ScInAlN3 [P3m1] | DFT (PBEsol) (remark: without LO-TO splitting) | highest Γ-point phonon frequency 663 cm^-1
CaAl2Si2-type BaCd<sub>2</sub>As<sub>2</sub> | DFT (PBEsol) | formation energy from the elements -0.64 eV/atom